PBEsol predicts that the (110) surface of MnRh in Pm-3m (6.3 Å film) has a net spin moment of 2.0 μ_B/atom. PBEsol gives Y4O4TeSe in Cmmm a B_0 of 88 GPa.